First-principles data

alpha-quartz SiO2, B-N pair (B_{Si}–N_{O}), q = +1, point group C1
functional: PBEsol at r²SCAN's lattice
interatomic distance d_B–O from the defect B, averaged over 2 adjacent O atoms: 1.336 Å
bond length r(N–O) in the defect centre: 1.338 Å